DFT results

HSE06 (our DFT code, free layers: 2, k points: 12, layers: 4) predicts that O* on strained Ag(111) (ε = +6.5%) has an O adsorption energy at 1/4 ML coverage of -0.23 eV and a change in work function at a coverage of 1/4 monolayer of 1.18 eV.

the mean of r²SCAN and BEEF-vdW predicts that oxygen on Ru(0001) at -1% strain has an O adsorption energy at 1/4 ML coverage of -2.80 eV, a surface-normal vibrational wavenumber of O at 1/4 ML of 494 cm-1 and an energy change on swapping the surface and subsurface layers under oxygen of 0.00 eV/atom.

r²SCAN (VASP, free layers: 2, k points: 12, layers: 4) gives an O adlayer on a monolayer Ru film on the Re(0001) substrate an O adsorption energy at 1/4 ML coverage of -3.14 eV and a change in work function at a coverage of 1/4 monolayer of 0.52 eV.

r²SCAN (VASP, free layers: 2, k points: 12, layers: 4) predicts that O/Re/Rh/Re(0001) at +3% strain has an O adsorption energy at 1/4 ML coverage of -3.94 eV, an E_ads(O) from 1/4 to 1/2 ML of -3.69 eV and an oxygen adsorption energy for the coverage step from 1/2 to 1 ML of -3.36 eV.

BEEF-vdW (Quantum ESPRESSO) predicts that oxygen on a monolayer of Pd on Ru(0001) at -1.3% strain has an O adsorption energy at 1/4 ML coverage of -0.66 eV.

BEEF-vdW (VASP, free layers: 3, k points: 16, layers: 6) gives O* on strained Cu(111) (ε = +7.5%) an O adsorption energy at 1/4 ML coverage of -1.73 eV and an E_ads(O) from 1/4 to 1/2 ML of -0.69 eV.

r²SCAN (VASP, free layers: 3, k points: 12, layers: 6) gives O/Os/Pt/Os(0001) at +4% strain an O adsorption energy at 1/4 ML coverage of -3.59 eV and a change in work function at a coverage of 1/4 monolayer of -0.35 eV.

the mean of r²SCAN and BEEF-vdW gives O* on strained Ni(111) (ε = -3.5%) an O adsorption energy at 1/4 ML coverage of -2.19 eV, a change in work function at a coverage of 1/4 monolayer of 0.96 eV and an energy change on swapping the surface and subsurface layers under oxygen of 0.00 eV/atom.

BEEF-vdW (VASP, free layers: 3, k points: 12, layers: 6) predicts that oxygen adsorbed on a single atomic layer of platinum on palladium (111) subjected to +5% strain has an O adsorption energy at 1/4 ML coverage of -1.40 eV and a change in work function at a coverage of 1/4 monolayer of 0.11 eV.

the mean of r²SCAN and BEEF-vdW gives oxygen adsorbed on a single atomic layer of nickel on copper (111) subjected to -4% strain an O adsorption energy at 1/4 ML coverage of -2.41 eV, a change in work function at a coverage of 1/4 monolayer of 0.74 eV and an energy change on swapping the surface and subsurface layers under oxygen of 0.32 eV/atom.

BEEF-vdW (VASP, free layers: 2, k points: 12, layers: 4) predicts that oxygen on V(110) at +0.5% strain has an O adsorption energy at 1/4 ML coverage of -4.91 eV and a surface-normal vibrational wavenumber of O at 1/4 ML of 494 cm-1.

the mean of r²SCAN and BEEF-vdW predicts that oxygen adsorbed on a single atomic layer of rhenium on platinum (111) subjected to -3% strain has an O adsorption energy at 1/4 ML coverage of -3.25 eV, an E_ads(O) from 1/4 to 1/2 ML of -3.18 eV, an oxygen adsorption energy for the coverage step from 1/2 to 1 ML of -2.87 eV, a change in work function at a coverage of 1/4 monolayer of -0.06 eV, a surface-normal vibrational wavenumber of O at 1/4 ML of 530 cm-1 and an energy change on swapping the surface and subsurface layers under oxygen of 0.60 eV/atom.

the mean of r²SCAN and BEEF-vdW predicts that oxygen on a monolayer of Fe on Re on Fe(110) at +3% strain has an O adsorption energy at 1/4 ML coverage of -3.47 eV, a surface-normal vibrational wavenumber of O at 1/4 ML of 472 cm-1 and an energy change on swapping the surface and subsurface layers under oxygen of 0.066 eV/atom.

the mean of r²SCAN and BEEF-vdW gives oxygen on a monolayer of Tc on Pd(111) at -3% strain an O adsorption energy at 1/4 ML coverage of -3.60 eV, an E_ads(O) from 1/4 to 1/2 ML of -3.31 eV, an oxygen adsorption energy for the coverage step from 1/2 to 1 ML of -2.91 eV, a change in work function at a coverage of 1/4 monolayer of -0.02 eV, a surface-normal vibrational wavenumber of O at 1/4 ML of 490 cm-1 and an energy change on swapping the surface and subsurface layers under oxygen of 0.77 eV/atom.

r²SCAN (our DFT code, free layers: 2, k points: 12, layers: 4) gives an O adlayer on a monolayer Cu film on the Ru(0001) substrate an O adsorption energy at 1/4 ML coverage of -2.17 eV and an E_ads(O) from 1/4 to 1/2 ML of -1.06 eV.

BEEF-vdW (VASP, free layers: 2, k points: 12, layers: 4) predicts that oxygen on a monolayer of Zn on Ru(0001) has an O adsorption energy at 1/4 ML coverage of -1.70 eV and a surface-normal vibrational wavenumber of O at 1/4 ML of 410 cm-1.